r²SCAN+U predicts that Co₂K₂O₆Pd (C2/m) has an E(VB) − E(VB−1) of 0.16 eV.
r²SCAN predicts that Ca2Zn(PO4)2·2H2O (P-1) has an E(VB) − E(VB−1) of 0.27 eV.
r²SCAN gives BaBeSiO4 (Cm) an E(VB) − E(VB−1) of 0.04 eV.
r²SCAN+rVV10 gives AgSbSe2 (C2/c) an E(VB) − E(VB−1) of 0.13 eV.
r²SCAN+rVV10 predicts that Br₆CsNaTh (P3̄1c) has an E(VB) − E(VB−1) of 0.00 eV.
r²SCAN+rVV10 gives Ca₂Cs₃I₇ (I4/mmm) an E(VB) − E(VB−1) of 0.00 eV.
r²SCAN+rVV10 gives cadmium pertechnetate (P3̄m1) an E(VB) − E(VB−1) of 0.00 eV.
r²SCAN predicts that Na₄PbS₆Si₂ (C2) has an E(VB) − E(VB−1) of 0.81 eV.